Crystal, System, Functional, Remark, E_CBM - E(1+/1-) [eV]
single N-for-O substitution in a low-density model of amorphous InGaZnO4 at 5.24 g/cm³, O site originally coordinated by two Zn at 2.02 and 2.04 Å and two In at 2.22 and 2.23 Å, HSE06 (relaxed in HSE06), "a learned potential made the glass; not checked against measurements, and a related check on crystals missed; the RPA puts such levels lower in energy; one site in one model; includes a lasting rearrangement of the glass", 1.13